DFT results

| formula | symmetry | case | functional | remark | result |
|---|---|---|---|---|---|
| ferroelectric orthorhombic hafnia | - | H interstitial defect paired with F replacing O, charge 0, at a 3-fold site of O, C1 symmetry, local vibrational mode: the 3rd highest of 3 | DFT-r2SCAN | - | fraction of the mode's kinetic energy localized on the defect's H atom 0.90; fraction of the mode's kinetic energy on one O atom 2.19 Å from the defect H atom 0.04; fraction of the mode's kinetic energy on one O atom 2.25 Å from the defect H atom 0.03 |
| bixbyite In2O3 | Ia-3 | C on O's site next to N on O's site, charge +3, C1 symmetry, local vibrational mode: the 6th highest of 7 | DFT-r2SCAN | - | fraction of the mode's kinetic energy on one O atom 1.35 Å from the defect C atom 0.35; fraction of the mode's kinetic energy on one O atom 1.32 Å from the defect C atom 0.34; fraction of the mode's kinetic energy localized on the defect's N atom 0.20; fraction of the mode's kinetic energy localized on the defect's C atom 0.08; angular deviation from ⟨110⟩ of the motion of the nitrogen atom in the defect 5 deg |
| 4H-SiC | P63mc | Sc on Si's site next to interstitial H, 4H polytype, charge -2, Cs symmetry, local vibrational mode: the highest of 3, mainly a stretch of Sc-H | DFT-r2SCAN | - | fraction of the mode's kinetic energy localized on the defect's H atom 0.98; vibration angle of the defect's H atom with respect to the c-axis 67 deg |
| α-quartz silicon dioxide | P3221, no. 154 | F interstitial defect paired with C replacing O, charge +1, C1 symmetry, local vibrational mode: the 2nd highest of 2, an asymmetric Si-C-Si stretch, in a phonon gap | DFT-r2SCAN | - | fraction of the mode's kinetic energy localized on the defect's C atom 0.79; fraction of the mode's kinetic energy on a Si atom 1.90 Å from the defect's C atom 0.10; fraction of the mode's kinetic energy on a Si atom 1.91 Å from the defect's C atom 0.07; vibration angle of the defect's C atom with respect to the c-axis 53 deg |
| monoclinic gallium(III) oxide | - | H interstitial defect paired with C replacing O, charge -1, at a 3-fold site of O, Cs symmetry, local vibrational mode: the 2nd highest of 4, a bend or wag of H across its bond to C | DFT-r2SCAN | - | fraction of the mode's kinetic energy localized on the defect's H atom 0.55; fraction of the mode's kinetic energy localized on the defect's C atom 0.41 |
| beta-silicon nitride | - | Si on the N site paired with Hf replacing Si, charge +3, Cs symmetry, local vibrational mode: the 2nd highest of 3 found about its light atoms, mostly of atoms other than the defect's Si, in a phonon gap | DFT-r2SCAN | further local modes may be missing; may lie within the host's longitudinal optical band | kinetic energy distribution (KED) fraction for the more strongly contributing of 2 N atoms located 1.75 Å from the defect Si 0.16; fraction of the mode's kinetic energy on a nearby N atom (largest contribution among 3 such atoms) 0.16; fraction of the mode's kinetic energy on a nearby N atom (2nd largest contribution among 3 such atoms) 0.16; fractional contribution to the mode's kinetic energy from the smaller contributor of 2 nitrogen atoms 1.75 Å from the defect's silicon 0.12; modal KE fraction (nearby N, 3rd highest value of 3) 0.08 |
| diamond cubic silicon | Fd-3m, no. 227 | F interstitial defect paired with substitutional C, charge -1, Cs but nearly C2v symmetry, local vibrational mode: the 3rd highest of 3 | DFT-r2SCAN | less sure, as it changed much in a smaller cell | fraction of the mode's kinetic energy localized on the defect's C atom 0.69; kinetic energy fraction of the mode localized on the larger contributor of the 2 Si neighbors at 1.97 Å from the defect C 0.05; fraction of the mode's kinetic energy on a Si atom 1.97 Å from the defect's C atom (smaller fraction of 2 such atoms) 0.05; fraction of the mode's kinetic energy on a Si atom 2.02 Å from the defect's F atom 0.04; fraction of the mode's kinetic energy on a Si atom 1.88 Å from the defect's F atom 0.03; angular deviation from ⟨110⟩ of the motion of the carbon atom in the defect 0 deg |
| monoclinic HZO | Pc, no. 7 | H interstitial defect paired with Sc replacing Hf, polar orthorhombic phase, Hf and Zr in alternate (001) planes, charge 0, C1 symmetry, local vibrational mode: the 3rd highest of 3, a bend or wag of H across its bond to O | DFT-r2SCAN | may lie within the host's longitudinal optical band | fraction of the mode's kinetic energy localized on the defect's H atom 0.70; fraction of the mode's kinetic energy on one O atom 0.97 Å from the defect H atom 0.07 |
| wurtzite gallium(III) nitride | P63mc, no. 186 | H interstitial defect paired with Fe replacing Ga, charge +1, C3v symmetry, local vibrational mode: the 3rd highest of 3, mostly of atoms other than the defect's H, in a phonon gap | DFT-r2SCAN | - | fraction of the mode's kinetic energy on one N atom 1.02 Å from the defect H atom 0.47; fraction of the mode's kinetic energy on a nearby N atom (largest contribution among 3 such atoms) 0.14; fraction of the mode's kinetic energy on a nearby N atom (2nd largest contribution among 3 such atoms) 0.08; modal KE fraction (nearby N, 3rd highest value of 3) 0.05; fraction of the mode's kinetic energy localized on the defect's H atom 0.03 |
| alpha-Al2O3 | R-3c | C on Al's site next to Mg on Al's site, charge 0, C1 symmetry, local vibrational mode: the 2nd highest of 3 | DFT-r2SCAN | - | fraction of the mode's kinetic energy localized on the defect's C atom 0.74; fraction of the mode's kinetic energy on one O atom 1.30 Å from the defect C atom 0.11; fraction of the mode's kinetic energy on one O atom 1.31 Å from the defect C atom 0.09; fraction of the mode's kinetic energy on one O atom 1.27 Å from the defect C atom 0.02; vibration angle of the defect's C atom with respect to the c-axis 90 deg |
| 2H-tungsten disulphide | P63/mmc, no. 194 | H interstitial defect paired with C replacing S, 2H polytype, at the measured lattice, charge -1, C3v symmetry, local vibrational mode: the highest of 4, mainly a stretch of C-H | DFT-r2SCAN | - | fraction of the mode's kinetic energy localized on the defect's H atom 0.92; fraction of the mode's kinetic energy localized on the defect's C atom 0.08; vibration angle of the defect's H atom with respect to the c-axis 0 deg |
| B4 zinc(II) oxide | - | H interstitial defect paired with Sn replacing Zn, charge +1, Cs symmetry, local vibrational mode: the 3rd highest of 4, a bend or wag of H across its bond to O | DFT-r2SCAN | - | fraction of the mode's kinetic energy localized on the defect's H atom 0.90; fraction of the mode's kinetic energy on one O atom 0.97 Å from the defect H atom 0.06; vibration angle of the defect's H atom with respect to the c-axis 89 deg |